Computed values

FH₃Mg₈N₄ (space group R-3m) | HSE06 hybrid DFT (remark: doubtful: the cell and its end members may not have kept one structure) | ΔE_mix vs. Fd-3m Mg₂NF and Fd-3m Mg₂NH 3.775 meV per atom